First-principles data

* La2Zn3Al6 (P-62m): PET-OMat-S (machine-learned potential) softest optical mode frequency at q = 0 (negative if unstable) 88.49 cm⁻¹
* BaCuCrTe3 (P21/m): GGA-PBEsol softest optical mode frequency at q = 0 (negative if unstable) 31.72 cm⁻¹